HSE06 gives Si replacing In in orthorhombic MgInGaO4 [Imma, #74] (substitution level 1/4) (remark: doubtful: it includes the strain energy of another functional's geometry) a substitution energy of -0.95 eV.
optB86b-vdW gives Tl replacing In in CrVO4-type indium phosphate [Cmcm, #63] (substitution level 1/6) (remark: doubtful: it includes the strain energy of another functional's geometry) a substitution energy of 2.63 eV.